DFT results

r2SCAN gives tetragonal NiPdPtSn (space group P4/nmm, No. 129) a Drude plasma frequency of 4.93 eV, a √⟨v_F²⟩ of 5.47 ×10⁵ m/s, a bulk resistivity × electron mean free path of 12.0 ×10⁻¹⁶ Ω m², an ωp,min of 4.45 eV, a max. plasma freq. of 5.77 eV and a ρ × λ (best axis) of 9.32 ×10⁻¹⁶ Ω m².
r2SCAN gives tetragonal RhCu3Al4 (space group P4/mmm, No. 123) a color coordinate L* of 84, a colour parameter a* of 0.00, a CIE 1976 b* coordinate of 3 and a C* value in CIELAB color space of 3.
r2SCAN predicts that orthorhombic La2RuB10 (space group Pbam, No. 55) has a mean imaginary part of the interband dielectric function from 800 to 2500 nm of 11.
r2SCAN gives rhombohedral Hf4RhIr2 (space group R-3m, No. 166) a Drude plasma frequency of 4.21 eV, a √⟨v_F²⟩ of 4.71 ×10⁵ m/s, a bulk resistivity × electron mean free path of 14.5 ×10⁻¹⁶ Ω m², an ωp,min of 4.10 eV, a max. plasma freq. of 4.42 eV and a ρ × λ (best axis) of 12.9 ×10⁻¹⁶ Ω m².
HSE06 predicts that Sc2Se2S (space group C2/m) has a theoretical minimum direct band gap of 2.37 eV, a bandgap calculated with spin–orbit coupling (SOC) of 1.41 eV and a theoretical minimum direct band gap with spin-orbit coupling of 2.34 eV.
HSE06 predicts that FeIrB (space group Fdd2) has a theoretical band-gap energy of 0.0 eV.
r2SCAN gives monoclinic Mg8Ni2In (space group C2/m, No. 12) a free-carrier plasma energy without interband screening of 4.99 eV, a lowest of the three principal unscreened plasma energies of 4.14 eV, a lowest plasmon excitation energy of 11.91 eV, a plasmonic figure of merit −ε′/ε″ at 633 nm of 0.66, a solar energy absorption of an opaque layer of 27 % and a T_lum (film thickness 10 nm) of 17 %.
r2SCAN gives hexagonal Sr5(AsO4)3(O2) (space group P63/m, No. 176) a modulus of hydrostatic compression of 72.2 GPa.
r2SCAN gives tetragonal ScZr2Cu (space group I4/mmm, No. 139) a Bader partial charge averaged over Sc sites of 1.33 e, a Bader partial charge averaged over Zr sites of 0.04 e and a Bader partial charge averaged over Cu sites of -1.41 e.
r²SCAN+rVV10 gives orthorhombic Ca3PbPo4 (space group Pmmm, No. 47) a Pb 6s electron count per atom (filled states) of 2.0, an occupied Pb 6s band centre relative to the VBM of -7.54 eV, a Pb 6p electron count per atom (filled states) of 1.8, an occupied Pb 6p band centre relative to the VBM of -2.98 eV, a Po 6p electron count per atom (filled states) of 5.1 and an occupied Po 6p band centre relative to the VBM of -1.69 eV.
r2SCAN predicts that Ag5SeF4 (space group I4/m) has an Ag 4d electron count per atom (filled states) of 9.8, a centre of gravity of the occupied Ag 4d states with respect to the Fermi energy of -2.55 eV, a Se 4p electron count per atom (filled states) of 4.7, a centre of gravity of the occupied Se 4p states with respect to the Fermi energy of -3.27 eV, a F 2p electron count per atom (filled states) of 5.7 and a centre of gravity of the occupied F 2p states with respect to the Fermi energy of -4.23 eV.
r2SCAN gives tetragonal HfPdAu (space group P4/nmm, No. 129) a 400–700 nm absorption cross section per volume of a sphere in water in the small-particle limit of 8.8 μm²/μm³ and a 700–1350 nm absorption cross section per volume of a sphere in water in the small-particle limit of 7.4 μm²/μm³.
r²SCAN+U predicts that tetragonal Ta2VO6 (space group P42/mnm, No. 136) has a modulus of rigidity of 93.1 GPa, an E of 243 GPa, a ν of 0.30, a crystal density of 8.09 g/cc, a modulus of hydrostatic compression of 206 GPa and a universal anisotropy of 1.7.
r²SCAN+rVV10 predicts that triclinic C16H14S2 (space group P-1, No. 2) has a mean C Bader volume of 9.0 Å³, a mean H Bader volume of 6.5 Å³ and a mean S Bader volume of 25.9 Å³.
r²SCAN+rVV10 shifted to the HSE06 gap gives monoclinic C5H9N9 (space group P21/m, No. 11) a refractive index in the long-wavelength limit of 1.73, a high-frequency dielectric constant of 3.00, a real part of the complex refractive index at 589 nm of 1.76, a birefringence Δn at long wavelengths of 0.324, a birefringence at a wavelength of 589 nm of 0.355 and a νd of 33.
r²SCAN+rVV10 predicts that cubic AgAl5Te8 (space group F-43m, No. 216) has an E_form of -0.4 eV/atom.